Calculated properties

- hydroxylated α-Al2O3(1-102) with terminal and bridging OH densities of 4.1 and 4.1 nm⁻², band of the O-H stretch of hydrogen-bonded OH bonded to three Al (the 3rd highest in wavenumber of 3 such; one mode per cell) at the reacting site after the step O-H* + SiMe3(NMe2) → O-SiMe3* + HNMe2, simulation cell of 1.2 nm²: rev-vdW-DF2 (remark: not checked against measurements; the product may have lower forms) infrared intensity I_⊥ (per cell, field perpendicular to the surface plane) 130 km/mol
- α-cristobalite SiO2(101) with 4.9 single silanols per nm², band of the Si-O stretch of OH bonded to Si (mixed with the bend of OH bonded to Si; motion of the slab's own bonds; 5 modes per cell) at the reacting site before the step O-SiMe3* + MoO2Cl2 → O-MoO2Cl* + SiMe3Cl (earlier: SiMe3(NMe2) binds at O-H and loses NMe2 as HNMe2), 1.6 nm² cell: r2SCAN+rVV10 average length of the bonds undergoing the stretching vibration 1.629 Å, longitudinal Cartesian force constant between the bonded atoms 26.4 eV/Å², portion of the band attributable to the stated motion 52 %
- alpha-quartz GeO2 in P3121, Ti on Ge's site, charge +1, spin 1/2, about C1 symmetry, nucleus: O with 1 Ge at 1.85 Å and 1 Ti at 1.99 Å, with the most spin: PBEsol on HSE06 geometries (remark: a lower, rearranged state exists) ¹⁷O Fermi contact term -17.4 MHz, anisotropic ¹⁷O hyperfine coupling constant b (A∥ = a + 2b) -75.6 MHz, quadrupolar coupling constant χ of oxygen-17 -5.93 MHz, site spin magnetisation (Voronoi-cell integration) 0.525 electrons
- gaseous CrF5, name: chromium pentafluoride: G0W0@ωB97X-D3(BJ)//ωB97X-D3(BJ) (remark: not checked against measurements) IE of occupied level 13, numbered from the top with degenerate levels merged 36.5 eV, IE of occupied level 14, numbered from the top with degenerate levels merged 37.7 eV, IE of occupied level 15, numbered from the top with degenerate levels merged 38.4 eV